{"formula": "tungsten monocarbide", "sg": "P-6m2, hexagonal", "case": "vacancy-mediated Fe diffusion, replacing carbon, with a carbon-site vacancy as its partner", "xc": "optB86b-vdW on r2SCAN geometries", "remark": "not checked against measurements", "solute–vacancy binding energy (positive = attractive) [eV]": 1.61}